DFT results

Task: estimate the DFT-r2SCAN result for WB6 (P-1).
Answer: formation energy -0.10 eV/atom

Q: What does r2SCAN with spin-orbit coupling give for rhombohedral BeAlAsTe (R3m)?
A: The split-off energy of the valence edge in r2SCAN is 0.564 eV, the spin splitting at the valence edge in r2SCAN is 0.000 meV, the linear coefficient of the valence edge's spin splitting in r2SCAN is 0.00 eV Å, the share of Rashba's pattern in the valence edge's spins in r2SCAN is 0.00 % and the spin splitting at the conduction edge in r2SCAN is 0.000 meV.

Q: What does SCAN give for tetragonal MgB26 (P-4n2)?
A: The density is 2.54 g/cm³.

Q: What does r2SCAN+U give for cubic Ti3V10O16 (Pm-3n)?
A: The bulk modulus is 178 GPa.

Q: What does DFT-r2SCAN give for the (101) surface of CrCl (I4/mmm) (another cut) (remark: perhaps lowered by a distortion)?
A: The surface energy is 0.08 J/m2.

Task: estimate the DFT-HSE06 result for Cu4Fe2O5 (C2).
Answer: calculated least direct gap 2.29 eV, density 4.67 g/cm³ and energy above competing phases 75 meV/atom

Q: What does DFT-r2SCAN give for CuNbO4 (P21/m)?
A: The net magnetic moment is 0.33 μB/atom.

Q: What does DFT-r2SCAN give for monoclinic SrVO3F (P21/m)?
A: The calculated band gap is 3.24 eV.

Task: estimate the DFT-PBEsol result for tetragonal ordered MgFeSn0.5Ge0.5 (P4mm).
Answer: bulk modulus 81 GPa

Task: estimate the r2SCAN+U result for trigonal Sr3Ti2ReO9 (P-3m1).
Answer: shear modulus 110 GPa and Young's modulus 276 GPa

Q: What does r2SCAN+rVV10 give for triclinic ZnSn2SiO5 (P1)?
A: The volume is 15.2 Å³/atom.

Q: What does r2SCAN+rVV10 give for triclinic Y2ZnNiSe5 (P1)?
A: The largest atomic moment is 1.30 μB, the magnetisation is 0.00 T and the size of the spin polarisation at Fermi level is 10 %.